First-principles data

Task: estimate the PBEsol result for W3NbGe2Si6 in Cm, No. 8.
Answer: mean density of states in a window of roughly ±0.4 eV centred on EF 0.245 states/eV per atom

Task: estimate the LDA result for Ti in Fm-3m, No. 225.
Answer: mean density of states in a window of roughly ±0.2 eV centred on EF 1.655 states/eV per atom and average electron speed at the Fermi level 3.614 10⁵ m/s

Q: What does PET-OMAD-S (machine-learned potential) give for Ga6P5As in P3m1 (-1% biaxial strain in the (0001) plane)?
A: The strain-induced change in total energy is 2.285 meV/atom and the average of the two in-plane principal stresses (tension taken as positive) is -1.805 GPa.

Task: estimate the PBEsol result for AlGaAs2 in P3m1, No. 156 (+2% equibiaxial strain in (0001)).
Answer: volume 23.7 Å3/atom

Task: estimate the MACE-MPA-0 (machine-learned potential) result for SnGePb3 in Cm, No. 8.
Answer: Hill shear modulus 7.63 GPa, Hill Young's modulus EH 21.10 GPa, VRH Poisson's ratio 0.383, polycrystalline longitudinal sound velocity 2.347 km/s, polycrystalline transverse sound velocity 1.023 km/s and θD from the mean sound velocity 103.2 K

Task: estimate the LDA result for ReMoS4 in R3m, No. 160 (remark: doubtful: the average over energy may be far from the value at the Fermi level itself, and can even change the other way).
Answer: mean density of states in a window of roughly ±0.2 eV centred on EF 0.674 states/eV per atom

Task: estimate the PBEsol result for CSiO4 in F-43m, No. 216.
Answer: formation energy -1.74 eV atom⁻¹

Task: estimate the PBEsol result for HfW7N8 in Cmmm.
Answer: volume 10.3 Å3/atom

Task: estimate the r2SCAN result for CrNaK3Cl6 in R-3m, No. 166 (under an applied pressure of 8 GPa).
Answer: net spin moment 0.36 μB per atom

Q: What does r2SCAN give for CdPb6Se7 in R-3m, No. 166 (in the Pb6ZnSe7 lattice)?
A: The calculated VBM–CBM gap is 0.49 eV.

Q: What does rev-vdW-DF2 give for Ni2SSe in P3m1, No. 156?
A: The volume is 16.6 Å3/atom.

Task: estimate the LDA result for In5GaP6 in Pm.
Answer: volume 23.9 Å3/atom

Q: What does PBEsol give for GeHf5N8 in I-4, No. 82 (-2% equibiaxial strain in (001))?
A: The calculated VBM–CBM gap is 1.60 eV.

Q: What does PBE give for GaSbO4 in P3121, No. 152?
A: The volume is 16.5 Å3/atom.

Task: estimate the MACE-MPA-0 (machine-learned potential) result for ZrCu in Cm, No. 8 (+1.5% equibiaxial strain in (001)).
Answer: volume 18.0 Å3/atom

Task: estimate the GW (G0W0@PBE) result for cubic TiSrO3 (uniaxial [111] strain of +3%).
Answer: calculated minimum vertical band gap 3.381 eV
In experiments on unstrained TiSrO3 (Pm-3m), the smallest direct gap is 3.74 eV (photoelectrolysis quantum efficiency).